Computed values

transition-state theory on ωB97M-V//r2SCAN+rVV10 predicts that thiophene adsorbed on methylated amorphous SiO2 with 2.8 Si-CH3/nm² and 1.4 OH/nm² (model of SiOCH) (1.45 nm² cell) (remark: not checked against measurements; one patch of a glass that a learned potential made; the slab may have a lower form) has an Arrhenius E_des for intact molecular desorption at 250 °C of 0.51 eV, a log10 of the rate constant for non-dissociative desorption in s⁻¹ at 150 °C of 9.7, a log10 of the rate constant for non-dissociative desorption in s⁻¹ at 250 °C of 10.9, a log10 of the rate constant for non-dissociative desorption in s⁻¹ at 350 °C of 11.7 and a log10 of the rate constant for non-dissociative desorption in s⁻¹ at 450 °C of 12.2.
r2SCAN predicts that the F-43m GaAs host with tin incorporated at 3.7% of the gallium lattice positions (8.1×10²⁰ cm⁻³) (periodic array of neutral dopants, at the undoped r2SCAN lattice) (remark: not checked against measurements) has a difference in Fermi level depth in the conduction band (with SOC minus without, undoped host, rigid bands, equal electron count) of -0.001 eV.
HSE06 on r2SCAN geometries predicts that an O atom (bonded to 2 In and 1 Ga; 3.10 Å from the defect) at interstitial H (charge -1; as a hydroxyl; nearest metals Ga at 2.5 Å, Ga at 2.7 Å, In at 2.8 Å, In at 3.0 Å and Ga at 3.2 Å) in amorphous In-Ga-Zn oxide (In:Ga:Zn = 2:3:1) (remark: such values missed their lab check; a learned potential made the glass; it may ionize in a larger cell; metals trap two of the electrons, and in HSE06 such forms are almost never as stable as charge +1) has a C_Q(¹⁷O) of 4.64 MHz.
ωB97M-V/C-PCM//B3LYP-D4 predicts that hydrolysis of GeH2(SiH3)–SiH3 (a cluster mimicking SiGe) at the Ge–Si bond promoted by HF(aq) (3 further explicit waters, etchant at 1 mol/L, direct path with no adduct) (remark: this method missed its lab check; the change with temperature is unreliable; ωB97M-V's barriers for Ge and SiGe are far above those from measured etch rates) has a log10 of the pseudo-first-order Eyring rate constant per bond in s⁻¹ at 80 °C and 1 mol/L etchant of -17.3.